Simulation summary

1. Fe4Ge (R-3m): r2SCAN magnetic moment 2.0 μB per atom
2. Ca3P2F4 (C222_1): r2SCAN magnetic moment 0.0 μB per atom
3. La2ScAlO6 (P2_1/c): r2SCAN, of the electrons alone, at long wavelengths birefringence 0.040, refractive index 2.132
4. Mg2PdZnGe2 (P-4m2), (001) surface: r2SCAN work function 4.0 eV